Computed values

cubic BAs, Ge_As, q = -1, defect density 1×10²⁰ cm⁻³, without phonon-carrier scattering by HSE06 (partly with r²SCAN force constants) + T-matrix and Boltzmann transport (remark: the same calculation in r2SCAN missed its lab check on dopants that give free carriers; the change in the bonds probably reaches beyond the atoms calculated) -> mean phonon scattering rate at 1.5 THz due solely to defect-induced IFC changes 0.0036 ns⁻¹, mean phonon scattering rate at 2 THz due solely to defect-induced IFC changes 0.011 ns⁻¹, mean phonon scattering rate at 3 THz due solely to defect-induced IFC changes 0.082 ns⁻¹, mean phonon scattering rate at 4 THz due solely to defect-induced IFC changes 0.91 ns⁻¹, mean phonon scattering rate at 6 THz due solely to defect-induced IFC changes 6.0 ns⁻¹, mean phonon scattering rate at 8 THz due solely to defect-induced IFC changes 4.6 ns⁻¹
C [Fd-3m], interstitial Cl, charge -1, no free-carrier scattering, 1e20 defects/cm³ by PBEsol (partly with r²SCAN force constants) + T-matrix and Boltzmann transport (remark: the same calculation in r2SCAN missed its lab check on dopants that give free carriers; from a small supercell, whose images affect the defect strongly) -> mean phonon scattering rate at 4 THz due solely to defect-induced IFC changes 0.17 ns⁻¹, mean phonon scattering rate at 6 THz due solely to defect-induced IFC changes 0.92 ns⁻¹, mean phonon scattering rate at 8 THz due solely to defect-induced IFC changes 3.4 ns⁻¹, mean phonon scattering rate at 12 THz due solely to defect-induced IFC changes 55 ns⁻¹, mean phonon scattering rate at 16 THz due solely to defect-induced IFC changes 110 ns⁻¹, mean phonon scattering rate at 24 THz due solely to defect-induced IFC changes 160 ns⁻¹
wurtzite ZnO, Sb_Zn, q = +1, defect density 1×10²⁰ cm⁻³, without phonon-carrier scattering by HSE06 (partly with r²SCAN force constants) + T-matrix and Boltzmann transport (remark: the same calculation in r2SCAN missed its lab check on dopants that give free carriers; the defect's scattering is probably a little low) -> mean phonon scattering rate at 1.5 THz due solely to defect-induced IFC changes 98 ns⁻¹, mean phonon scattering rate at 2 THz due solely to defect-induced IFC changes 180 ns⁻¹, mean phonon scattering rate at 3 THz due solely to defect-induced IFC changes 52 ns⁻¹, mean phonon scattering rate at 4 THz due solely to defect-induced IFC changes 51 ns⁻¹
zincblende GaAs [F-43m], Mg_i, q = +2, defect density 1×10²⁰ cm⁻³, without phonon-carrier scattering by HSE06 (partly with r²SCAN force constants) + T-matrix and Boltzmann transport (remark: the same calculation in r2SCAN missed its lab check on dopants that give free carriers; the defect's scattering is probably a little low) -> mean phonon scattering rate at 0.5 THz due solely to defect-induced IFC changes 0.0049 ns⁻¹, mean phonon scattering rate at 1 THz due solely to defect-induced IFC changes 0.12 ns⁻¹, mean phonon scattering rate at 1.5 THz due solely to defect-induced IFC changes 1.2 ns⁻¹, mean phonon scattering rate at 2 THz due solely to defect-induced IFC changes 19 ns⁻¹, mean phonon scattering rate at 3 THz due solely to defect-induced IFC changes 61 ns⁻¹, mean phonon scattering rate at 4 THz due solely to defect-induced IFC changes 46 ns⁻¹
corundum (Al2O3), Li_i, q = +1, defect density 1×10²⁰ cm⁻³, without phonon-carrier scattering by r²SCAN + T-matrix and Boltzmann transport (remark: this method missed its lab check on dopants that give free carriers; the defect's scattering is probably a little low) -> mean phonon scattering rate at 2 THz due solely to defect-induced IFC changes 0.089 ns⁻¹, mean phonon scattering rate at 3 THz due solely to defect-induced IFC changes 0.45 ns⁻¹, mean phonon scattering rate at 4 THz due solely to defect-induced IFC changes 1.5 ns⁻¹, mean phonon scattering rate at 6 THz due solely to defect-induced IFC changes 13 ns⁻¹, mean phonon scattering rate at 8 THz due solely to defect-induced IFC changes 58 ns⁻¹, mean phonon scattering rate at 12 THz due solely to defect-induced IFC changes 99 ns⁻¹
zinc-blende BP [F-43m], Si on P's site, charge -1, no free-carrier scattering, 1e20 defects/cm³ by HSE06 (partly with r²SCAN force constants) + T-matrix and Boltzmann transport (remark: the same calculation in r2SCAN missed its lab check on dopants that give free carriers; the change in the bonds probably reaches beyond the atoms calculated) -> mean phonon scattering rate at 1.5 THz due solely to defect-induced IFC changes 0.0015 ns⁻¹, mean phonon scattering rate at 2 THz due solely to defect-induced IFC changes 0.0047 ns⁻¹, mean phonon scattering rate at 3 THz due solely to defect-induced IFC changes 0.024 ns⁻¹, mean phonon scattering rate at 4 THz due solely to defect-induced IFC changes 0.088 ns⁻¹, mean phonon scattering rate at 6 THz due solely to defect-induced IFC changes 1.1 ns⁻¹, mean phonon scattering rate at 8 THz due solely to defect-induced IFC changes 9.4 ns⁻¹
4H-SiC, Sb_C, 4H phase, C h-site, charge state 0, spin moment 1 μ_B per defect, defect density 1e20 cm^-3 by PBEsol (partly with r²SCAN force constants) + T-matrix and Boltzmann transport (remark: the same calculation in r2SCAN missed its lab check; leaves out scattering by the defect's spin or reorientation; from a small supercell, whose images affect the defect strongly; sensitive to a small gap between the defect's levels) -> mean phonon scattering rate at 2 THz due solely to defect-induced IFC changes 0.17 ns⁻¹, mean phonon scattering rate at 3 THz due solely to defect-induced IFC changes 2.1 ns⁻¹, mean phonon scattering rate at 4 THz due solely to defect-induced IFC changes 24 ns⁻¹, mean phonon scattering rate at 6 THz due solely to defect-induced IFC changes 81 ns⁻¹, mean phonon scattering rate at 8 THz due solely to defect-induced IFC changes 130 ns⁻¹, mean phonon scattering rate at 12 THz due solely to defect-induced IFC changes 110 ns⁻¹
c-Si, Ge_Si, 1 × 10²⁰ neutral defects per cubic centimeter by PBEsol (partly with r²SCAN force constants) + T-matrix and Boltzmann transport (remark: the same calculation in r2SCAN missed its lab check) -> mean phonon scattering rate at 1 THz due solely to defect-induced IFC changes 0.00032 ns⁻¹, mean phonon scattering rate at 1.5 THz due solely to defect-induced IFC changes 0.0020 ns⁻¹, mean phonon scattering rate at 2 THz due solely to defect-induced IFC changes 0.0086 ns⁻¹, mean phonon scattering rate at 3 THz due solely to defect-induced IFC changes 0.28 ns⁻¹, mean phonon scattering rate at 4 THz due solely to defect-induced IFC changes 2.8 ns⁻¹, mean phonon scattering rate at 6 THz due solely to defect-induced IFC changes 2.2 ns⁻¹
cubic MgO [Fm-3m], C_i, defect conc. 1E20/cm³, zero charge, 2 unpaired e⁻ by PBEsol (partly with r²SCAN force constants) + T-matrix and Boltzmann transport (remark: the same calculation in r2SCAN missed its lab check; leaves out scattering by the defect's spin or reorientation) -> mean phonon scattering rate at 2 THz due solely to defect-induced IFC changes 8.2 ns⁻¹, mean phonon scattering rate at 3 THz due solely to defect-induced IFC changes 57 ns⁻¹, mean phonon scattering rate at 4 THz due solely to defect-induced IFC changes 180 ns⁻¹, mean phonon scattering rate at 6 THz due solely to defect-induced IFC changes 180 ns⁻¹, mean phonon scattering rate at 8 THz due solely to defect-induced IFC changes 190 ns⁻¹, mean phonon scattering rate at 12 THz due solely to defect-induced IFC changes 220 ns⁻¹
zincblende AlSb, O_Sb, defect charge -1, O in a relaxed off-site position, scattering by free carriers excluded, 1e20 defects per cm³ by HSE06 (partly with r²SCAN force constants) + T-matrix and Boltzmann transport (remark: the same calculation in r2SCAN missed its lab check on dopants that give free carriers; the defect's scattering is probably a little low) -> mean phonon scattering rate at 0.5 THz due solely to defect-induced IFC changes 1.2 ns⁻¹, mean phonon scattering rate at 1 THz due solely to defect-induced IFC changes 58 ns⁻¹, mean phonon scattering rate at 1.5 THz due solely to defect-induced IFC changes 75 ns⁻¹, mean phonon scattering rate at 2 THz due solely to defect-induced IFC changes 72 ns⁻¹, mean phonon scattering rate at 3 THz due solely to defect-induced IFC changes 110 ns⁻¹
monoclinic HfO2, P_Hf, defect charge +1, P in a relaxed off-site position, scattering by free carriers excluded, 1e20 defects per cm³ by r²SCAN + T-matrix and Boltzmann transport (remark: this method missed its lab check on dopants that give free carriers; the defect's scattering is probably a little low; the host's anharmonic force constants fit less well than usual) -> mean phonon scattering rate at 1.5 THz due solely to defect-induced IFC changes 27 ns⁻¹, mean phonon scattering rate at 2 THz due solely to defect-induced IFC changes 110 ns⁻¹, mean phonon scattering rate at 3 THz due solely to defect-induced IFC changes 130 ns⁻¹, mean phonon scattering rate at 4 THz due solely to defect-induced IFC changes 120 ns⁻¹, mean phonon scattering rate at 6 THz due solely to defect-induced IFC changes 130 ns⁻¹, mean phonon scattering rate at 8 THz due solely to defect-induced IFC changes 180 ns⁻¹
beta-Si3N4, Au_Si, defect charge -3, Au in a relaxed off-site position, scattering by free carriers excluded, 1e20 defects per cm³ by r²SCAN + T-matrix and Boltzmann transport (remark: this method missed its lab check on dopants that give free carriers; the defect's scattering is probably a little low; this method makes the pure crystal's conductivity far too high) -> mean phonon scattering rate at 2 THz due solely to defect-induced IFC changes 3.3 ns⁻¹, mean phonon scattering rate at 3 THz due solely to defect-induced IFC changes 70 ns⁻¹, mean phonon scattering rate at 4 THz due solely to defect-induced IFC changes 210 ns⁻¹, mean phonon scattering rate at 6 THz due solely to defect-induced IFC changes 260 ns⁻¹, mean phonon scattering rate at 8 THz due solely to defect-induced IFC changes 250 ns⁻¹, mean phonon scattering rate at 12 THz due solely to defect-induced IFC changes 220 ns⁻¹
cubic AlAs, Fe_Al, defect conc. 1E20/cm³, zero charge, 5 unpaired e⁻ by PBEsol (partly with r²SCAN force constants) + T-matrix and Boltzmann transport (remark: the same calculation in r2SCAN missed its lab check; leaves out scattering by the defect's spin or reorientation) -> mean phonon scattering rate at 0.5 THz due solely to defect-induced IFC changes 0.016 ns⁻¹, mean phonon scattering rate at 1 THz due solely to defect-induced IFC changes 0.30 ns⁻¹, mean phonon scattering rate at 1.5 THz due solely to defect-induced IFC changes 1.8 ns⁻¹, mean phonon scattering rate at 2 THz due solely to defect-induced IFC changes 7.9 ns⁻¹, mean phonon scattering rate at 3 THz due solely to defect-induced IFC changes 30 ns⁻¹, mean phonon scattering rate at 4 THz due solely to defect-induced IFC changes 37 ns⁻¹
rutile SnO2, H_i, q = +1, defect density 1×10²⁰ cm⁻³, without phonon-carrier scattering by PBEsol (partly with r²SCAN force constants) + T-matrix and Boltzmann transport (remark: the same calculation in r2SCAN missed its lab check on dopants that give free carriers; the defect's scattering is probably a little low) -> mean phonon scattering rate at 1.5 THz due solely to defect-induced IFC changes 0.40 ns⁻¹, mean phonon scattering rate at 2 THz due solely to defect-induced IFC changes 1.7 ns⁻¹, mean phonon scattering rate at 3 THz due solely to defect-induced IFC changes 20 ns⁻¹, mean phonon scattering rate at 4 THz due solely to defect-induced IFC changes 25 ns⁻¹, mean phonon scattering rate at 6 THz due solely to defect-induced IFC changes 34 ns⁻¹, mean phonon scattering rate at 8 THz due solely to defect-induced IFC changes 37 ns⁻¹
zincblende InP, Si_i, q = +2, defect density 1×10²⁰ cm⁻³, without phonon-carrier scattering by r²SCAN + T-matrix and Boltzmann transport (remark: this method missed its lab check on dopants that give free carriers; the defect's scattering is probably a little low) -> mean phonon scattering rate at 0.5 THz due solely to defect-induced IFC changes 0.010 ns⁻¹, mean phonon scattering rate at 1 THz due solely to defect-induced IFC changes 0.58 ns⁻¹, mean phonon scattering rate at 1.5 THz due solely to defect-induced IFC changes 17 ns⁻¹, mean phonon scattering rate at 2 THz due solely to defect-induced IFC changes 72 ns⁻¹, mean phonon scattering rate at 3 THz due solely to defect-induced IFC changes 130 ns⁻¹
wurtzite AlN, Ag_Al, q = -2, defect density 1×10²⁰ cm⁻³, without phonon-carrier scattering by HSE06 (partly with r²SCAN force constants) + T-matrix and Boltzmann transport (remark: the same calculation in r2SCAN missed its lab check on dopants that give free carriers; the defect's scattering is probably a little low; from a small supercell, whose images affect the defect strongly) -> mean phonon scattering rate at 2 THz due solely to defect-induced IFC changes 0.52 ns⁻¹, mean phonon scattering rate at 3 THz due solely to defect-induced IFC changes 3.4 ns⁻¹, mean phonon scattering rate at 4 THz due solely to defect-induced IFC changes 34 ns⁻¹, mean phonon scattering rate at 6 THz due solely to defect-induced IFC changes 110 ns⁻¹, mean phonon scattering rate at 8 THz due solely to defect-induced IFC changes 140 ns⁻¹, mean phonon scattering rate at 12 THz due solely to defect-induced IFC changes 140 ns⁻¹
cubic BN, Ti_B, q = +1, defect density 1×10²⁰ cm⁻³, without phonon-carrier scattering by HSE06 (partly with r²SCAN force constants) + T-matrix and Boltzmann transport (remark: the same calculation in r2SCAN missed its lab check on dopants that give free carriers; the defect's scattering is probably a little low; from a small supercell, whose images affect the defect strongly) -> mean phonon scattering rate at 3 THz due solely to defect-induced IFC changes 0.59 ns⁻¹, mean phonon scattering rate at 4 THz due solely to defect-induced IFC changes 2.1 ns⁻¹, mean phonon scattering rate at 6 THz due solely to defect-induced IFC changes 15 ns⁻¹, mean phonon scattering rate at 8 THz due solely to defect-induced IFC changes 100 ns⁻¹, mean phonon scattering rate at 12 THz due solely to defect-induced IFC changes 240 ns⁻¹, mean phonon scattering rate at 16 THz due solely to defect-induced IFC changes 130 ns⁻¹
tetragonal GeO2, Si_Ge, 1 × 10²⁰ neutral defects per cubic centimeter by PBEsol (partly with r²SCAN force constants) + T-matrix and Boltzmann transport (remark: the same calculation in r2SCAN missed its lab check) -> mean phonon scattering rate at 1.5 THz due solely to defect-induced IFC changes 0.057 ns⁻¹, mean phonon scattering rate at 2 THz due solely to defect-induced IFC changes 0.13 ns⁻¹, mean phonon scattering rate at 3 THz due solely to defect-induced IFC changes 0.46 ns⁻¹, mean phonon scattering rate at 4 THz due solely to defect-induced IFC changes 2.0 ns⁻¹, mean phonon scattering rate at 6 THz due solely to defect-induced IFC changes 20 ns⁻¹, mean phonon scattering rate at 8 THz due solely to defect-induced IFC changes 15 ns⁻¹
β-Ga2O3 [C2/m], C on O's site, threefold (two tetrahedral Ga neighbors) O site, neutral, C relaxed off the site, 1e20 defects/cm³ by PBEsol (partly with r²SCAN force constants) + T-matrix and Boltzmann transport (remark: the same calculation in r2SCAN missed its lab check; the longest shear waves are probably too slow) -> mean phonon scattering rate at 1 THz due solely to defect-induced IFC changes 0.26 ns⁻¹
wurtzite BeO [P63mc], Ge_Be, 1 × 10²⁰ neutral defects per cubic centimeter by r²SCAN + T-matrix and Boltzmann transport (remark: this method missed its lab check) -> mean phonon scattering rate at 3 THz due solely to defect-induced IFC changes 16 ns⁻¹, mean phonon scattering rate at 4 THz due solely to defect-induced IFC changes 230 ns⁻¹, mean phonon scattering rate at 6 THz due solely to defect-induced IFC changes 140 ns⁻¹, mean phonon scattering rate at 8 THz due solely to defect-induced IFC changes 110 ns⁻¹, mean phonon scattering rate at 12 THz due solely to defect-induced IFC changes 130 ns⁻¹, mean phonon scattering rate at 16 THz due solely to defect-induced IFC changes 150 ns⁻¹
zinc-blende GaP [F-43m], interstitial Cu, charge +1, no free-carrier scattering, 1e20 defects/cm³ by r²SCAN + T-matrix and Boltzmann transport (remark: this method missed its lab check on dopants that give free carriers; the defect's scattering is probably a little low) -> mean phonon scattering rate at 0.5 THz due solely to defect-induced IFC changes 0.0050 ns⁻¹, mean phonon scattering rate at 1 THz due solely to defect-induced IFC changes 0.10 ns⁻¹, mean phonon scattering rate at 1.5 THz due solely to defect-induced IFC changes 0.83 ns⁻¹, mean phonon scattering rate at 2 THz due solely to defect-induced IFC changes 6.8 ns⁻¹, mean phonon scattering rate at 3 THz due solely to defect-induced IFC changes 35 ns⁻¹
cubic AlP, O_P, defect charge -1, O in a relaxed off-site position, scattering by free carriers excluded, 1e20 defects per cm³ by r²SCAN + T-matrix and Boltzmann transport (remark: this method missed its lab check on dopants that give free carriers; the defect's scattering is probably a little low) -> mean phonon scattering rate at 1 THz due solely to defect-induced IFC changes 0.23 ns⁻¹, mean phonon scattering rate at 1.5 THz due solely to defect-induced IFC changes 1.4 ns⁻¹, mean phonon scattering rate at 2 THz due solely to defect-induced IFC changes 5.6 ns⁻¹, mean phonon scattering rate at 3 THz due solely to defect-induced IFC changes 67 ns⁻¹, mean phonon scattering rate at 4 THz due solely to defect-induced IFC changes 100 ns⁻¹, mean phonon scattering rate at 6 THz due solely to defect-induced IFC changes 150 ns⁻¹
zincblende Ge0.5Si0.5 [F-43m], B_Si, ordered structure, -1 charge state, defect concentration 1×10²⁰ cm⁻³, electron-phonon scattering neglected by r²SCAN + T-matrix and Boltzmann transport (remark: this method missed its lab check on dopants that give free carriers; the real, disordered material conducts heat much less well) -> mean phonon scattering rate at 0.5 THz due solely to defect-induced IFC changes 0.00044 ns⁻¹, mean phonon scattering rate at 1 THz due solely to defect-induced IFC changes 0.0094 ns⁻¹, mean phonon scattering rate at 1.5 THz due solely to defect-induced IFC changes 0.071 ns⁻¹, mean phonon scattering rate at 2 THz due solely to defect-induced IFC changes 0.42 ns⁻¹, mean phonon scattering rate at 3 THz due solely to defect-induced IFC changes 11 ns⁻¹, mean phonon scattering rate at 4 THz due solely to defect-induced IFC changes 29 ns⁻¹
diamond-cubic Ge [Fd-3m], interstitial Al, charge +1, no free-carrier scattering, 1e20 defects/cm³ by HSE06 (partly with r²SCAN force constants) + T-matrix and Boltzmann transport (remark: the same calculation in r2SCAN missed its lab check on dopants that give free carriers; from a small supercell, whose images affect the defect strongly) -> mean phonon scattering rate at 0.5 THz due solely to defect-induced IFC changes 0.018 ns⁻¹, mean phonon scattering rate at 1 THz due solely to defect-induced IFC changes 0.27 ns⁻¹, mean phonon scattering rate at 1.5 THz due solely to defect-induced IFC changes 2.2 ns⁻¹, mean phonon scattering rate at 2 THz due solely to defect-induced IFC changes 39 ns⁻¹, mean phonon scattering rate at 3 THz due solely to defect-induced IFC changes 40 ns⁻¹, mean phonon scattering rate at 4 THz due solely to defect-induced IFC changes 60 ns⁻¹
rhombohedral ZnInGaO4 [R3m], Li_Zn, ordered structure, -1 charge state, defect concentration 1×10²⁰ cm⁻³, electron-phonon scattering neglected by PBEsol (partly with r²SCAN force constants) + T-matrix and Boltzmann transport (remark: the same calculation in r2SCAN missed its lab check on dopants that give free carriers; the defect's scattering is probably a little low; the real, disordered material conducts heat much less well) -> mean phonon scattering rate at 0.5 THz due solely to defect-induced IFC changes 0.0023 ns⁻¹, mean phonon scattering rate at 1 THz due solely to defect-induced IFC changes 0.048 ns⁻¹, mean phonon scattering rate at 1.5 THz due solely to defect-induced IFC changes 0.31 ns⁻¹, mean phonon scattering rate at 2 THz due solely to defect-induced IFC changes 2.0 ns⁻¹, mean phonon scattering rate at 3 THz due solely to defect-induced IFC changes 13 ns⁻¹, mean phonon scattering rate at 4 THz due solely to defect-induced IFC changes 40 ns⁻¹
hexagonal GaN, Hg_Ga, q = -1, defect density 1×10²⁰ cm⁻³, without phonon-carrier scattering by PBEsol (partly with r²SCAN force constants) + T-matrix and Boltzmann transport (remark: the same calculation in r2SCAN missed its lab check on dopants that give free carriers; the defect's scattering is probably a little low; from a small supercell, whose images affect the defect strongly) -> mean phonon scattering rate at 1 THz due solely to defect-induced IFC changes 0.060 ns⁻¹, mean phonon scattering rate at 1.5 THz due solely to defect-induced IFC changes 0.34 ns⁻¹, mean phonon scattering rate at 2 THz due solely to defect-induced IFC changes 1.5 ns⁻¹, mean phonon scattering rate at 3 THz due solely to defect-induced IFC changes 71 ns⁻¹, mean phonon scattering rate at 4 THz due solely to defect-induced IFC changes 60 ns⁻¹, mean phonon scattering rate at 6 THz due solely to defect-induced IFC changes 46 ns⁻¹
zincblende InAs [F-43m], Al_In, 1 × 10²⁰ neutral defects per cubic centimeter by PBEsol (partly with r²SCAN force constants) + T-matrix and Boltzmann transport (remark: the same calculation in r2SCAN missed its lab check; the host's gap nearly or wholly closes in this functional) -> mean phonon scattering rate at 0.5 THz due solely to defect-induced IFC changes 0.013 ns⁻¹, mean phonon scattering rate at 1 THz due solely to defect-induced IFC changes 0.61 ns⁻¹, mean phonon scattering rate at 1.5 THz due solely to defect-induced IFC changes 17 ns⁻¹, mean phonon scattering rate at 2 THz due solely to defect-induced IFC changes 23 ns⁻¹
bixbyite In2O3, Rh_In, In site with S6 symmetry, neutral charge state, defect concentration 1 × 10²⁰ cm⁻³ by HSE06 (partly with r²SCAN force constants) + T-matrix and Boltzmann transport (remark: the same calculation in r2SCAN missed its lab check) -> mean phonon scattering rate at 0.5 THz due solely to defect-induced IFC changes 0.0082 ns⁻¹, mean phonon scattering rate at 1 THz due solely to defect-induced IFC changes 0.11 ns⁻¹, mean phonon scattering rate at 1.5 THz due solely to defect-induced IFC changes 0.46 ns⁻¹, mean phonon scattering rate at 2 THz due solely to defect-induced IFC changes 1.4 ns⁻¹, mean phonon scattering rate at 3 THz due solely to defect-induced IFC changes 17 ns⁻¹, mean phonon scattering rate at 4 THz due solely to defect-induced IFC changes 26 ns⁻¹